Computed values

trigonal NbMoSeTe<sub>3</sub> (space group P3m1), neutral Mo antisite on the Se site, supercell size: 24 atoms by PBEsol+DMFT → largest local d moment surviving at long times in the paramagnet 0.132 μ_B, largest instantaneous d-shell magnetic moment 1.830 μ_B
BaNiO3 (space group P63mc), Ti substituting for Ni, 1 in 6 by PBEsol+DMFT → largest local d moment surviving at long times in the paramagnet 0.046 μ_B, largest instantaneous d-shell magnetic moment 1.189 μ_B
monoclinic CaMn<sub>2</sub>Bi<sub>2</sub> (space group P2<sub>1</sub>/m), (010) surface, 4.0 Å thick film by PBEsol+DMFT (remark: not the ground state) → largest local d moment surviving at long times in the paramagnet 3.959 μ_B, largest instantaneous d-shell magnetic moment 4.038 μ_B
NiCl2 (space group P63mc), Sb substituting for Ni, 1 in 18 by PBEsol+DMFT → largest local d moment surviving at long times in the paramagnet 1.880 μ_B, largest instantaneous d-shell magnetic moment 1.913 μ_B
InGaCuO4 (space group Cm) by PBEsol+DMFT → largest local d moment surviving at long times in the paramagnet 0.905 μ_B, largest instantaneous d-shell magnetic moment 0.956 μ_B
FeCu4Se2S2 (space group Fmm2) by PBEsol+DMFT (remark: doubtful: differences from other cells or methods may come from unequal k-meshes, smearings or other settings) → largest local d moment surviving at long times in the paramagnet 2.832 μ_B, largest instantaneous d-shell magnetic moment 3.004 μ_B
tetragonal ZrNbCoSi<sub>2</sub> (space group I-4m2) by PBEsol+DMFT → largest local d moment surviving at long times in the paramagnet 0.686 μ_B, largest instantaneous d-shell magnetic moment 1.737 μ_B
LaNi2GeSb (space group P4/nmm) by PBEsol+DMFT → largest local d moment surviving at long times in the paramagnet 0.063 μ_B, largest instantaneous d-shell magnetic moment 0.986 μ_B, quasiparticle mass renormalization 1.205
tetragonal CsRh<sub>2</sub>As<sub>2</sub> (space group I4/mmm), (101) surface, 7.7 Å thick film by PBEsol+DMFT → largest local d moment surviving at long times in the paramagnet 0.132 μ_B, largest instantaneous d-shell magnetic moment 1.225 μ_B, quasiparticle mass renormalization 1.102
cubic ZrIrNiAl (space group F-43m), (110) surface, 4.4 Å thick film by PBEsol+DMFT → largest local d moment surviving at long times in the paramagnet 0.054 μ_B, largest instantaneous d-shell magnetic moment 1.012 μ_B, quasiparticle mass renormalization 1.087
tetragonal Y<sub>2</sub>IrNi<sub>3</sub>As<sub>4</sub> (space group P-4m2) by PBEsol+DMFT → largest local d moment surviving at long times in the paramagnet 0.150 μ_B, largest instantaneous d-shell magnetic moment 0.999 μ_B
monoclinic Rh<sub>4</sub>Co (space group C2/m), (001) surface, 11.2 Å thick film by PBEsol+DMFT → largest local d moment surviving at long times in the paramagnet 1.082 μ_B, largest instantaneous d-shell magnetic moment 1.771 μ_B, quasiparticle mass renormalization 1.777
hexagonal Mg<sub>14</sub>CrGa (space group P-6m2), neutral interstitial Ga, supercell size: 32 atoms by PBEsol+DMFT → largest local d moment surviving at long times in the paramagnet 4.047 μ_B, largest instantaneous d-shell magnetic moment 4.144 μ_B
BaPdO3 (space group C2/m), (100) surface, 4.9 Å film by PBEsol+DMFT → largest local d moment surviving at long times in the paramagnet 0.000 μ_B, largest instantaneous d-shell magnetic moment 1.108 μ_B
tetragonal Sc<sub>3</sub>CoPd<sub>2</sub> (space group P4/mmm), Fe-for-Co substitution, 1 of 4 replaced by PBEsol+DMFT → largest local d moment surviving at long times in the paramagnet 0.264 μ_B, largest instantaneous d-shell magnetic moment 1.677 μ_B
NbVS5 (space group P21/m), Ta substituting for V, 1 in 4 by PBEsol+DMFT → largest local d moment surviving at long times in the paramagnet 1.592 μ_B, largest instantaneous d-shell magnetic moment 2.237 μ_B